DFT results

r²SCAN run on 4H-SiC, Va_C-Ge_Si complex, 4H polytype, charge -2, on the C site with 4 Si at 1.89 Å and the Si site with 4 C at 1.89 to 1.90 Å, atom: Si with 3 C at 2.05 to 2.14 Å, 2 Si at 2.47 Å and 1 Ge at 2.55 Å, 1.3 Å from the defect finished: Si Bader charge q (ground state) = 1.83 e, Bader charge difference Δq of Si (defective minus pristine crystal) = -0.93 e
HSE06 ΔSCF on r²SCAN+rVV10 geometries run on Ge(100)-2×1 surface saturated with H–Ge–Ge–SH dimers, all oriented the same way within a row, In atom (in C2H6In; bonded to 2 C, and to 2 S of the surface) of the adsorbed product of the step S-H* + InMe3 → S-InMe2* + CH4, adsorbed at a surface density of 0.78 × 10¹⁴ per cm² (remark: its lab check passed, but had no case like this; its calibration, in a metal, may not carry over; the product may have lower forms) finished: In 3d5/2 core ionization energy (relative to the vacuum level of the surface with no adsorbate, calibrated using one experimental peak) = 449.32 eV
PBEsol ΔSCF on r²SCAN geometries run on a-SiO2 between two W(110) contacts (1.8 extra O/nm²), O atom (bonded to 1 Si at 1.64 Å and 2 W at 2.07 to 2.20 Å; 2.5 Å from the defect's centre; 1.6 Å into the amorphous SiO2 from the electrode's outer plane) at a W vacancy (in the electrode's outer plane) in a stack (remark: atoms' shifts narrowly missed their lab check; one small model of the interface; the stack has a lower, rebuilt form) finished: ΔBE (O 1s, same atom, with defect minus without) = -0.41 eV, O 1s initial-state shift referenced to the same atom without the defect = -0.56 eV, core-hole screening contribution to the O 1s shift with respect to the same atom in the absence of the defect = 0.15 eV
PBE0-D3(BJ) on r²SCAN+rVV10 geometries run on glassy Al3O3N, reaction Al-N + NH3 → Al-NH2 + H-N of one molecule with one Al-N bond, mean value for 3 representative bonds (remark: the same calculation in r2SCAN+rVV10 missed its lab check on reaction energies; a learned potential made the glass; the search is unsure in glasses with a metal; at some sites the attacked bond doesn't fully break; at some sites it includes a lasting rearrangement of the glass) finished: product-state energy with the free molecule plus empty glass as the zero of energy (negative = more stable) = 1.60 eV